1. reaction Ni(iPr-amd)2* + H* → Ni(iPr-amd)* + HiPr-amd* on Al-terminated NiAl(100), HiPr-amd: N,N'-diisopropylacetamidine, iPr-amd: N,N'-diisopropylacetamidinate: harmonic transition-state theory on optB88-vdW//rev-vdW-DF2 (remark: the same calculation in rev-vdW-DF2 missed its lab check on barriers; the path may rise further; only an estimate, as no saddle converged) log10 of the reverse rate constant in s⁻¹ at 300 °C, per site at unit coverages -28.1
2. Si nitride Si-N scission by HF (Si(OH)₃-NH₂ cluster, aqueous phase), 1 further explicit water, etchant at 1 mol/L, associative path: LC-ωPBE-D3(BJ)/SMD//B3LYP-D4 (remark: this method missed its lab check; the change with temperature is unreliable; another of the molecules may react from a side branch more easily; ωB97M-V's Si-N barriers are far below those from measured etch rates) common logarithm of the transition-state theory (TST) rate per bond per second in 1 molar etchant at 80 °C 7.0
3. lone Sn adatom on Cl/Si(111) with every first-layer Si atom bearing one Cl: transition-state theory on r2SCAN+rVV10 (remark: this method missed its lab check on barriers; a lower route may have been missed; the adatom is metastable, as it's lower once it enters or rearranges the surface; may depend on the cell and k-mesh) adatom hop rate per path along the easy diffusion direction at 25 °C 100000 s⁻¹, adatom hop rate per path along the easy diffusion direction at 100 °C 3.3e+06 s⁻¹, adatom hop rate per path along the easy diffusion direction at 250 °C 1.7e+08 s⁻¹, adatom hop rate per path along the easy diffusion direction at 400 °C 1.5e+09 s⁻¹
4. Mo(110), with half a layer of O in threefold hollows (2×1), band of the up-and-down vibration of H bonded to three Mo (mixed with the in-plane vibration of H bonded to three Mo; one mode per cell) at the reacting site after the step H2O → OH* + H* (H2O dissociates at a bond to H), 1.1 nm² cell: PBEsol (remark: such values missed their lab check in r2SCAN+rVV10; the product may have lower forms) harmonic frequency 1366 cm⁻¹
5. cubic nickel (Fm3̄m), unsupported nanowire of diameter 0.47 nm with its axis along [111], made, periodic cell containing 10 atoms: RPBE on rescaled PBEsol geometries (remark: a lower magnetic state may have been missed) highest atom-resolved magnetic moment 0.86 μ_B, algebraically smallest magnetic moment on any atom (largest moment defined as positive) 0.77 μ_B, sum of local magnetic moments per 10-atom cell 8.18 μ_B
6. the first transition state in the aqueous cleavage of the Si-O bond of SiF3-OZr(OH)3 (a cluster model of a silicate of Zr) by HF with H3O⁺, 3 further explicit waters, etchant at 1 mol/L, its parts already together, associative path; at this point: Si-F forms and H transfer: B3LYP-D4/C-PCM Si–O distance to the leaving group 1.589 angstrom, imaginary frequency magnitude 143 cm⁻¹, Si···F distance for the bond being formed 2.354 angstrom, angle between the forming bond and the leaving-group bond 83 degrees
7. amorphous In-Ga-Zn oxide (In:Ga:Zn = 5:1:3), Zn atom (bonded to 4 O; 3.54 Å from the defect) at an O vacancy with one H 3.8 Å away (charge -1; as H on metal; the missing O was bonded to 1 Ga and 2 Zn; the metals nearest to the vacant site are In at 1.6 Å, In at 1.8 Å, Zn at 1.9 Å, Zn at 3.5 Å and In at 3.6 Å): r2SCAN (remark: not checked against measurements; a learned potential made the glass; it may ionize in a larger cell; metals trap two of the electrons, and in HSE06 such forms are almost never as stable as charge +1; without the cell's charged background, about 0.2 eV higher per unit of positive charge; with the core hole its sign may differ) initial-state Zn 1s core-level binding energy shift relative to the Zn average in the defect-free film 0.14 eV, Zn 1s binding energy shift in the initial-state approximation, relative to the same atom without the defect 0.03 eV
8. (Mg, Mo)-codoped GaN in the rocksalt structure (12.5% and 4.17% of cation sites, respectively), zero pressure, one Ga₄₀Mg₆Mo₂N₄₈ SQS: HSE06 on r2SCAN+rVV10 geometries (remark: not checked against measurements) E_VBM − E_VBM(wurtzite), aligned at the anions -0.08 eV, ΔE_c relative to wurtzite (anion-aligned) 0.00 eV